Q: What does transition-state theory on r2SCAN+rVV10 give for the reaction N-H* + AlMe2Cl → N-AlMe2* + HCl (first ligand exchange) on β-Si3N4(0001) with NH2 at 6.0 × 10¹⁴ cm⁻² and NH at 6.0 × 10¹⁴ cm⁻² (simulation box cross-sectional area: 1.50 nm2) (remark: this method missed its lab check on barriers; the products lie above the transition state; the saddle may be that of another motion)?
A: The log10 of the reaction rate per free site (s⁻¹) from the gas phase at 1 Torr and 400 °C is 0.3, the log10 of the rate constant (s⁻¹) for reaction from the adsorbed state at 100 °C is -9.6, the log10 of the rate constant (s⁻¹) for reaction from the adsorbed state at 200 °C is -4.7, the log10 of the rate constant (s⁻¹) for reaction from the adsorbed state at 300 °C is -1.5 and the log10 of the rate constant (s⁻¹) for reaction from the adsorbed state at 400 °C is 0.7.

Q: What does TASK on r2SCAN geometries give for In2O3 in the Ia-3 structure with 1.04% substitution of O by S (4.8×10²⁰ cm⁻³) (neutral dopants in a periodic supercell, undoped r2SCAN lattice parameters, without SOC) (remark: not checked against measurements)?
A: The calculated band gap Eg of the undoped host is 2.666 eV.